Computed values

CsYAc2Sb2Te2 (space group R-3m), (01-18) surface by r2SCAN+rVV10 => surface energy per unit area 0.50 J/m^2
TbIrSi(201) surface (space group Pnma, No. 62) by r²SCAN => surface energy per unit area 1.53 J/m^2
MgHgTe2 (space group R3m), (01-18) surface by r2SCAN+rVV10 => surface energy per unit area 0.36 J/m^2
Sc7Pd39BeSn8Si(101) surface (space group Imm2, No. 44) by GGA-PBEsol => surface energy per unit area 1.60 J/m^2
Nb2S3(11-22) surface (space group P6322, No. 182) by r²SCAN (remark: may be polar) => surface energy per unit area 1.38 J/m^2
NaGaAlAsTe2(001) surface (space group Pmm2, No. 25) by r2SCAN+rVV10 (remark: may be polar) => surface energy per unit area 0.65 J/m^2
Ca10As2S7(105) surface (space group C2/m, No. 12) by r²SCAN => surface energy per unit area 0.66 J/m^2
BiInF6 (space group R-3), (11-20) surface by r2SCAN+rVV10 => surface energy per unit area 0.56 J/m^2